Calculations on KCuCl2 (I-42d, no. 122) with DFT-r2SCAN yield a formation energy from the elements of -1.37 eV per atom.
Calculations on SrZn2AgGa (I4mm, no. 107) with HSEsol yield a density of states within about 0.2 eV of the Fermi energy of 0.433 states/eV per atom.
Calculations on Cs2SnBrCl3I2 (Fmm2) (+2% biaxial strain in the (100) plane) with DFT-HSE06 yield a calculated Eg^dir of 1.882 eV.
Calculations on Na4BaP2 (R-3m) with PET-MAD-S 1.6 (machine-learned potential) yield a Voigt–Reuss–Hill shear modulus of 20.85 GPa, a Young's modulus E in the Hill approximation of 51.11 GPa, an elastic constant C11 of 67.98 GPa, an elastic constant C12 of 22.03 GPa, an elastic constant C13 of 11.93 GPa and an elastic constant C33 of 55.26 GPa.
With DFT-PBEsol, we obtain for Zn5SSe3Te (R3m, no. 160) a lowest zone-centre optic mode frequency (negative when imaginary) of 33.52 1/cm.
With SCAN+rVV10, we obtain for BaCuTe2 (I-4m2, no. 119) a volume of 29.5 Å³ per atom.
With r2SCAN+rVV10, we obtain for SnMoTe4 (P-6m2, no. 187) a D_calc of 7.057 g/cm³, a mean distance to the closest neighbouring atom of 2.882 Å, an a-axis length of 3.641 Å, a c-axis length of 14.86 Å and an average distance from the Sn site to its 6 nearest neighbors of 3.024 Å.
Calculations on TiNi2In (Fm-3m, no. 225) with DFT-HSE06 yield a density of states within about 0.2 eV of the Fermi energy of 0.608 states/eV per atom and a ⟨vF⟩ of 3.998 10⁵ m/s.
With DFT (LDA), we obtain for NbNiSn (F-43m, no. 216) (at 1.5 gigapascals) a volume of 16.9 Å³ per atom.
With DFT-HSE06, we obtain for GaAsO4 (I4_1/amd, no. 141) a calculated band gap of 3.74 eV.
With DFT-PBEsol, we obtain for β-MoB2 (at 2.5 gigapascals) (remark: without LO-TO splitting) a top zone-centre optical mode of 938 1/cm.
With LDA (VWN), we obtain for NiGaSn (F-43m, no. 216) a calculated band gap of 0.00 eV.